Computed values

bare GaN(10-10) surface, ordered monolayer of the amine C10H6F17N (R-NH2 → RNH2*, R = 1H,1H,2H,2H-perfluorodecyl), coverage 2.43 molecules nm⁻², 2 per surface cell by r2SCAN+rVV10 on rev-vdW-DF2 geometries (remark: not checked against measurements; protons moved, so the layer isn't quite the equation's product) => per-molecule reaction energy ΔEr (from the uncoated surface and gaseous reactant, ΔEr < 0 favorable) -3.14 eV
α-cristobalite SiO2(101) surface with 4.9 single silanols/nm², etch step (*O)3SiF + HF(g) + H2O(g) → (*O)2SiF2 + *OH + H2O(g) (HF breaking the Si-O back bond, with H2O as the proton's relay; biaxially strained by +2%), A_cell = 1.70 nm² by HSE06-D3(BJ)//r2SCAN+rVV10 with a ωB97M-V cluster correction (remark: r2SCAN+rVV10 missed its lab check on barriers; a higher saddle may lie on the way; a lower path may exist) => energy barrier from the adsorbed reactants to the transition state 1.25 eV, TS energy relative to isolated reactants 0.02 eV, reverse barrier from the adsorbed products 0.60 eV
CH3CHCHC adsorbed on the Co/Si-terminated CoSi2(110) surface by optB88-vdW//rev-vdW-DF2 (remark: the same calculation in rev-vdW-DF2 missed its lab check) => formation energy w.r.t. CH4(g) + H2(g) 3.87 eV
a-Ga2O3, Ga atom (bonded to 4 O at 1.83 to 1.95 Å), defect-free, melt-quenched sample 5 by r2SCAN with semicore states (remark: such values missed their lab check; a learned potential made the glass) => gallium-71 quadrupolar coupling C_Q 21.2 MHz
SiH2Cl2 on Si-terminated tetragonal WSi2(112) with 9.6 CO nm⁻² preadsorbed, slab cell with a surface area of 1.24 nm² by optB88-vdW//rev-vdW-DF2 (remark: the same calculation in rev-vdW-DF2 missed its lab check on clean surfaces; the surface itself rearranges; the layer rearranges into a lower form than its reference; the layer has a lower arrangement that the search missed; the search may have missed a lower arrangement of the layer; may include a further rebuilding of the surface; the layer is metastable) => adsorption energy E_ads (negative = bound) -0.45 eV, ΔΔE_ads vs. clean surface (positive = weaker binding) 0.00 eV
O-site-doped InGaZnO4 (R3m, Br/(Br + O) = 1.56 at.%, N_Br = 7.7×10²⁰ cm⁻³), Ga and Zn in separate layers, periodic neutral dopants, site beside 1 Ga and 3 Zn, undoped r2SCAN lattice, no SOC by LAK on r2SCAN geometries (remark: the same calculation in HSE06 missed its lab check) => calculated Eg(charged) − Eg(neutral) for the undoped host with as many extra electrons in jellium 0.010 eV, optical band gap widening (undoped host, same electron concentration, jellium background) 0.990 eV, optical effective mass for the same electron doping modelled by a uniform neutralising background instead of dopants 0.393 m0, unscreened plasma frequency of the undoped host with the same number of electrons in a jellium background 1.64 eV
reaction TiCl4* → TiCl3* + Cl* on Al-terminated γ-TiAl(110) precovered with 8.8 H per nm², slab cell with a surface area of 1.37 nm² by harmonic transition-state theory on r2SCAN+rVV10//rev-vdW-DF2 (remark: the same calculation in rev-vdW-DF2 missed its lab check on clean surfaces' barriers; the energy of spin polarization is rev-vdW-DF2's; the slab's lower magnetic state isn't used; may be too fast, as any rise to the separated fragments isn't counted) => log10 of the forward rate coefficient in s⁻¹ at 200 °C 7.7, log10 of the forward rate coefficient in s⁻¹ at 300 °C 8.7, log10 of the forward rate coefficient in s⁻¹ at 400 °C 9.3, base-10 logarithm of the reaction probability per incident gas molecule at 300 °C, if not blocked by the layer 0.0
hydroxylated alpha-Al2O3 (0001) carrying 15.3 × 10¹⁴ bridging OH/cm², band of the O-H stretch of hydrogen-bonded OH bonded to two Al (the lower in wavenumber of 2 such; one mode per cell) at the reacting site after the step O-H* + (O)2MoF4* → (O)3MoF3* + HF (earlier: MoF6 binds at O-H and loses F as HF, then the grafted group loses F as HF to another O-H), 1.4 nm² per periodic cell by r2SCAN+rVV10 (remark: the product may have lower forms) => ⟨d⟩ of the stretching bonds 0.972 Å, Cartesian interatomic force constant along the bond 43.6 eV/Å², H···F H-bond distance 1.72 Å
iridium monosilicide (Pnma, no. 62), P_i defect, minimum-energy configuration, P uptake from P2 gas by RPBE on rescaled r2SCAN geometries (remark: not checked against measurements; the lowest interstitial has a host atom off its site, which may take a high barrier to reach; in the undisturbed crystal it would dissolve less, bind to vacancies more strongly and perhaps move faster) => energy of solution ΔE_sol (ZPE not included) 1.31 eV, ZPE-corrected solution energy (ZPE from r2SCAN) 1.35 eV
adsorbate-free Au(111) surface, ordered monolayer of the phosphonic acid C6H7O3P (R-PO(OH)2 → RPO3* + H2, R = phenyl), coverage 3.43 molecules nm⁻², 1 per surface cell by BEEF-vdW on rev-vdW-DF2 geometries (remark: not checked against measurements; without the herringbone reconstruction) => per-molecule reaction energy ΔEr (from the uncoated surface and gaseous reactant, ΔEr < 0 favorable) 1.35 eV, bare-substrate work function 5.37 eV
boron carbide (Cm, no. 8), Ag_i defect by r2SCAN (remark: the guest may have taken a host atom's site) => dNN(Ag–C) at q = -2 2.03 Å, dNN(Ag–C) at q = -3 2.05 Å
interstitial H in amorphous In-Ga-O with an In/Ga atomic ratio of 1/2, 180-atom model no. 2 by HISS + transition-state theory with r2SCAN prefactors (remark: a learned potential made the glass; the activation energy is too high, to judge by measurements) => log₁₀ Dq (cm² s⁻¹), q = +1, at 100 °C -17.1, log₁₀ Dq (cm² s⁻¹), q = +1, at 200 °C -13.7, log₁₀ Dq (cm² s⁻¹), q = +1, at 300 °C -11.6, log₁₀ Dq (cm² s⁻¹), q = +1, at 400 °C -10.1
amorphous In-Ga-Zn oxide (In:Ga:Zn = 3:2:1), 102 O atoms, defect-free, quenched sample 3 by r2SCAN (remark: not checked against measurements; a learned potential made the glass) => initial-state O 1s core-electron binding energy (CEBE) relative to the mean of all O atoms, averaged across the 5 with bonds to 3 In and 1 Zn -0.13 eV, initial-state contribution to the oxygen 1s binding-energy shift, averaged over the 6 atoms bonded to 4 In and referenced to the average of all oxygen atoms -0.07 eV, initial-state O 1s core-electron binding energy (CEBE) relative to the mean of all O atoms, averaged across the 9 with bonds to 1 In and 2 Ga -0.03 eV, mean O 1s core-level binding-energy shift for the 3 sites with 1 In, 2 Ga and 1 Zn nearest neighbors (initial state, relative to the mean of all O sites) 0.16 eV, mean O 1s core-level binding-energy shift for the 6 sites with 1 In, 1 Ga and 1 Zn nearest neighbors (initial state, relative to the mean of all O sites) 0.04 eV, mean O 1s core-level binding-energy shift for the 4 sites with 1 In, 1 Ga and 2 Zn nearest neighbors (initial state, relative to the mean of all O sites) 0.03 eV
a-InGaO (In:Ga = 1:5), O atom (bonded to 1 In and 2 Ga; 2.77 Å from the defect) at an O vacancy (charge 0; the missing O was bonded to 3 Ga; nearest metals Ga at 1.4 Å, Ga at 1.6 Å, Ga at 2.8 Å, Ga at 3.2 Å and Ga at 3.4 Å) by LAK on r2SCAN geometries (remark: such values missed their lab check; a learned potential made the glass) => ¹⁷O C_Q 4.73 MHz
Sn-doped AlP (F-43m, 6.25% of Al sites substituted, 1.5×10²¹ cm⁻³), periodic neutral impurities, r2SCAN lattice of the undoped host, spin-orbit coupling neglected by r2SCAN (remark: not checked against measurements) => dopant-induced VB edge shift (host-core reference) -0.074 eV, spectral weight retained by the valence band edge 98 %, atom-projected weight of Sn at the valence band edge EV 1.6 %, CBM shift upon doping, with host-core alignment -0.098 eV, conduction-band-edge spectral weight after doping 99 %, proportion of the CBM wavefunction residing on Sn 8.3 %
polar Pca2₁ ZrO2 containing Gd on 12.5% of cation sites together with compensating O-site vacancies on 3.12% of O sites, (001) thin film, in-plane biaxial strain +2%, one Zr28Gd4O62 quasirandom supercell, homogeneous ferroelectric switching along the polar/spacer layer-exchange path by HSE06 on r2SCAN+rVV10 geometries (remark: not checked against measurements; a more distorted form of the stress-free polar phase is lower) => polarization switching barrier 19.1 meV per formula unit